Computed values

formula  symmetry  case  functional  remark  result
Zn  Fm-3m  -  DFT-PBEsol  doubtful  mean Fermi velocity 13.90 10⁵ m/s; energy relative to the hcp structure 36.93 meV/atom
tetragonal ZnCuHfSc  P4mm  -  optB88-vdW  doubtful  mean Fermi velocity 1.967 10⁵ m/s
cubic Au3Ir  Pm-3m  constrained to the IrPd3 lattice  r2SCAN-L  -  mean Fermi velocity 4.493 10⁵ m/s
monoclinic Pt2GeSi  Cm  constrained to the Sn2GeSi lattice  DFT-PBEsol  doubtful  mean Fermi velocity 6.831 10⁵ m/s
cubic InRh2Zn  Fm-3m  -  PBEsol+D3(BJ)-ATM  doubtful  mean Fermi velocity 6.902 10⁵ m/s
SrAg2In  F-43m  -  DFT-PBEsol  doubtful  mean Fermi velocity 6.089 10⁵ m/s
tetragonal InCuCa2  P4/mmm  constrained to the Ca2AgIn lattice  DFT-PBEsol  doubtful  mean Fermi velocity 4.730 10⁵ m/s
tetragonal In2TaTi  P4/mmm  -  r2SCAN+rVV10  doubtful  mean Fermi velocity 3.965 10⁵ m/s
tetragonal Co2NbMg  P4/mmm  constrained to the MgNbPt2 lattice  r2SCAN-L  doubtful  mean Fermi velocity 2.944 10⁵ m/s
tetragonal InBi (indium bismuthide)  P4/nmm  under biaxial strain of +2.4% in the (001) plane, other dimensions fixed  rev-vdW-DF2  -  mean Fermi velocity 5.976 10⁵ m/s; energy relative to the unstrained cell 9.895 meV/atom; mean in-plane stress, positive in tension 1.938 GPa
cubic SnTi3  Pm-3m  uniaxial [111] strain of +0.5%  WC  doubtful  mean Fermi velocity 1.837 10⁵ m/s
rhombohedral NbHfC2  R-3m  +3% (11-20) biaxial strain  HSEsol  -  mean Fermi velocity 7.200 10⁵ m/s